{"compound": "CaFeO₆Ti₂", "space_group": "P4₂/nmc", "method": "r2SCAN+U", "magnitude of the Ti quadrupole coupling constant [MHz]": 14.7, "maximum titanium nuclear quadrupole resonance (NQR) frequency [MHz]": 3.05}
{"compound": "Ni2PdSe2", "space_group": "I4/mmm", "method": "HSE06", "calculated energy band gap [eV]": 0.00}
{"compound": "Co₂Sc₅", "space_group": "C2/c", "method": "r²SCAN", "reflectance at a wavelength of 450 nm [%]": 54, "reflectance at a wavelength of 550 nm [%]": 54, "reflectance at a wavelength of 633 nm [%]": 55, "reflectance at a wavelength of 650 nm [%]": 55}
{"compound": "Co₆CrTi₅", "space_group": "Cmmm", "method": "r²SCAN", "magnetisation μ_0M [T]": 0.58, "spin polarization at the Fermi level [%]": 63}